Si on C's site near the interface of SiO2 on the polar faces of 4H-SiC, 0.4 Å into the 4H-SiC from interface 2, the C face, (000-1), of 4H-SiC against SiO2, at a site bonded to 4 Si | HSE06 (remark: one site in one model; shallow levels aren't counted) | stable charge state q at EF = EV (4H-SiC): 1 e | equilibrium charge state at EF = EC in 4H-SiC: 0.00 e